crystal	space group	system	theory	remark	result
baddeleyite-type HfO2	-	Fe at the Hf position, net spin 4 μB at charge 0 and 5 μB at charge -1	HSE06	the spin is unsure; from an extrapolated curve; such values missed their lab check	relaxation energy (charge 0, from the geometry of charge -1) 0.91 eV; Huang Rhys factor (charge 0, from the geometry of charge -1) 24
diamond cubic Si	Fd-3m	interstitial Tc, net spin 0 μB at charge +1 and 1 μB at charge 0	HISS	such values missed their lab check	relaxation energy (charge +1, from the geometry of charge 0) 0.02 eV; Huang Rhys factor (charge +1, from the geometry of charge 0) 0.61; effective phonon energy (charge +1, along the +1/0 configuration coordinate) 30 meV; relaxation energy (charge 0, from the geometry of charge +1) 0.02 eV; Huang Rhys factor (charge 0, from the geometry of charge +1) 0.60; effective phonon energy (charge 0, along the +1/0 configuration coordinate) 29 meV
hexagonal La2O3	-	Zn at the La position, net spin 0 μB at charge -1 and 1 μB at charge -2	HISS	one charge is never the lowest (negative U); such values missed their lab check	relaxation energy (charge -1, from the geometry of charge -2) 1.72 eV
ordered Hf0.5Zr0.5O2	Pc	Mn at the Hf position, net spin 2 μB at charge +1 and 3 μB at charge 0	HSE06	the spin is unsure; may be a broken-symmetry spin state; such values missed their lab check	relaxation energy (charge +1, from the geometry of charge 0) 1.08 eV; Huang Rhys factor (charge +1, from the geometry of charge 0) 34; effective phonon energy (charge +1, along the +1/0 configuration coordinate) 26 meV; relaxation energy (charge 0, from the geometry of charge +1) 1.17 eV; Huang Rhys factor (charge 0, from the geometry of charge +1) 35; effective phonon energy (charge 0, along the +1/0 configuration coordinate) 28 meV
low quartz (SiO2)	-	Na at an interstitial site, net spin 0 μB at charge +1 and 1 μB at charge 0	DD-r²SCAN	one charge is never the lowest (negative U); such values missed their lab check	relaxation energy (charge +1, from the geometry of charge 0) 3.62 eV
AlN	-	C at an interstitial site, net spin 1 μB at charge -1 and 0 μB at charge -2, in a metastable form at charge -1	r²SCAN	such values missed their lab check	relaxation energy (charge -1, from the geometry of charge -2) 0.91 eV; Huang Rhys factor (charge -1, from the geometry of charge -2) 13; effective phonon energy (charge -1, along the -1/-2 configuration coordinate) 64 meV; relaxation energy (charge -2, from the geometry of charge -1) 0.93 eV; Huang Rhys factor (charge -2, from the geometry of charge -1) 13; effective phonon energy (charge -2, along the -1/-2 configuration coordinate) 64 meV
InGaZnO4	P2/m	oxygen divacancy (V_O–V_O), with its cations ordered, on the O site with 1 Ga + 3 In neighbours at a mean 2.15 Å and the O site with 1 Ga + 3 In neighbours at a mean 2.15 Å, net spin 1 μB at charge +3 and 0 μB at charge +2	r²SCAN	one charge is never the lowest (negative U); such values missed their lab check	relaxation energy (charge +3, from the geometry of charge +2) 0.85 eV; Huang Rhys factor (charge +3, from the geometry of charge +2) 39; effective phonon energy (charge +3, along the +3/+2 configuration coordinate) 17 meV; relaxation energy (charge +2, from the geometry of charge +3) 0.77 eV; Huang Rhys factor (charge +2, from the geometry of charge +3) 32; effective phonon energy (charge +2, along the +3/+2 configuration coordinate) 18 meV
β-Ga2O3	C2/m	Tc on Ga's site, on the Ga site with 6 O neighbours at a mean 2.00 Å, net spin 2 μB at charge +2 and 3 μB at charge +1	r²SCAN	from an extrapolated curve; such values missed their lab check	relaxation energy (charge +2, from the geometry of charge +1) 0.74 eV; Huang Rhys factor (charge +2, from the geometry of charge +1) 14
Si2N2O	Cmc21	vacancy of Si, net spin 0 μB at charge -2 and 1 μB at charge -3, in a metastable form at charge -3	HISS	a lower electronic state was found; such values missed their lab check	relaxation energy (charge -2, from the geometry of charge -3) 3.10 eV; relaxation energy (charge -3, from the geometry of charge -2) 3.82 eV
β-Si3N4	-	Pd at the Si position, net spin 2 μB at charge 0 and 3 μB at charge -1	DD-r²SCAN	the spin is unsure; such values missed their lab check	relaxation energy (charge 0, from the geometry of charge -1) 0.64 eV; Huang Rhys factor (charge 0, from the geometry of charge -1) 14; effective phonon energy (charge 0, along the 0/-1 configuration coordinate) 34 meV; relaxation energy (charge -1, from the geometry of charge 0) 0.80 eV; Huang Rhys factor (charge -1, from the geometry of charge 0) 17; effective phonon energy (charge -1, along the 0/-1 configuration coordinate) 38 meV
GaN	-	W at an interstitial site, net spin 2 μB at charge +2 and 1 μB at charge +1, in a metastable form at charge +2	HSE06	such values missed their lab check	relaxation energy (charge +2, from the geometry of charge +1) 1.21 eV; Huang Rhys factor (charge +2, from the geometry of charge +1) 51; effective phonon energy (charge +2, along the +2/+1 configuration coordinate) 22 meV; relaxation energy (charge +1, from the geometry of charge +2) 0.75 eV; Huang Rhys factor (charge +1, from the geometry of charge +2) 34; effective phonon energy (charge +1, along the +2/+1 configuration coordinate) 19 meV
zinc-blende Si0.5Ge0.5	F-43m	Hg at the Si position, an ordered alloy, net spin 1 μB at charge -1 and 0 μB at charge -2	HISS	such values missed their lab check	relaxation energy (charge -1, from the geometry of charge -2) 0.15 eV; Huang Rhys factor (charge -1, from the geometry of charge -2) 9.3; effective phonon energy (charge -1, along the -1/-2 configuration coordinate) 16 meV; relaxation energy (charge -2, from the geometry of charge -1) 0.17 eV; Huang Rhys factor (charge -2, from the geometry of charge -1) 9.1; effective phonon energy (charge -2, along the -1/-2 configuration coordinate) 18 meV
monoclinic ZrO2	-	Re at the Zr position, net spin 2 μB at charge -1 and 1 μB at charge -2, in a metastable form at charge -2	r²SCAN	one charge is never the lowest (negative U); one charge would lose its carrier to a band; such values missed their lab check	relaxation energy (charge -1, from the geometry of charge -2) 1.36 eV
4H-SiC	P63mc	Rh on Si's site, on the hexagonal site of Si, net spin 0 μB at charge +1 and 1 μB at charge 0	HISS	such values missed their lab check	relaxation energy (charge +1, from the geometry of charge 0) 0.36 eV; Huang Rhys factor (charge +1, from the geometry of charge 0) 5.0; effective phonon energy (charge +1, along the +1/0 configuration coordinate) 62 meV; relaxation energy (charge 0, from the geometry of charge +1) 0.37 eV; Huang Rhys factor (charge 0, from the geometry of charge +1) 5.1; effective phonon energy (charge 0, along the +1/0 configuration coordinate) 64 meV
alpha-Al2O3	R-3c	Ru at the Al position, net spin 3 μB at charge +2 and 2 μB at charge +1	DD-r²SCAN	such values missed their lab check	relaxation energy (charge +2, from the geometry of charge +1) 1.06 eV; Huang Rhys factor (charge +2, from the geometry of charge +1) 12; effective phonon energy (charge +2, along the +2/+1 configuration coordinate) 79 meV; relaxation energy (charge +1, from the geometry of charge +2) 1.09 eV; Huang Rhys factor (charge +1, from the geometry of charge +2) 12; effective phonon energy (charge +1, along the +2/+1 configuration coordinate) 80 meV
C	Fd-3m	Ru at a substitutional site, net spin 1 μB at charge +1 and 0 μB at charge 0	DD-r²SCAN	such values missed their lab check	relaxation energy (charge +1, from the geometry of charge 0) 0.05 eV; Huang Rhys factor (charge +1, from the geometry of charge 0) 0.55; effective phonon energy (charge +1, along the +1/0 configuration coordinate) 97 meV; relaxation energy (charge 0, from the geometry of charge +1) 0.06 eV; Huang Rhys factor (charge 0, from the geometry of charge +1) 0.59; effective phonon energy (charge 0, along the +1/0 configuration coordinate) 104 meV
diamond-cubic Ge	Fd-3m	C on Ge's site next to interstitial H, net spin 1 μB at charge 0 and 0 μB at charge -1, in a metastable form at charge 0	HSE06	it has rearranged away from the named sites; from an extrapolated curve; such values missed their lab check	relaxation energy (charge 0, from the geometry of charge -1) 0.25 eV; Huang Rhys factor (charge 0, from the geometry of charge -1) 20